Th2N2S (space group P-3m1), (11-20) surface plane, thickness t = 8.0 Å by r2SCAN -> specific surface energy 1.30 J/m2
Hg4SiSe6 (space group Cc), Ge_Si center, on 1 of 4 sublattice sites by PBEsol -> lattice parameter a 12.84 Å, lattice parameter b 7.447 Å, lattice constant c 12.78 Å, ⟨dNN⟩ (dopant site, 4-fold coordination) 2.350 Å, volume change per atom 0.311 %
Zr3AlO (space group Cmcm), neutral V_Zr center (15-fold site), relative to the pure elements, supercell of 30 atoms by r2SCAN -> formation enthalpy 2.75 eV
Pd2AuCu4 (space group Cmcm) by PBEsol (remark: doubtful: it relaxed to a cell whose proportions differ from the given one's by over 8%) -> average volume per atom 13.1 Å³ per atom